Computed values

formula & symmetry & case & theory & remark & isotropic ¹¹B hyperfine coupling a [MHz] & axial ¹¹B hyperfine coupling b (A∥ = a + 2b) [MHz] \\
\hline
h-BN & P63/mmc & Al on B's site next to N on B's site, at the measured lattice, charge -1, spin 1/2, about C1 symmetry, nucleus: B with 3 N at 1.48 to 1.50 Å, with the most spin & r2SCAN on HSE06 geometries & this charge is never the stable one; a lower, rearranged state exists; in a test radical the isotropic part was over 25% off the all-electron value & 60.7 & 20.6 \\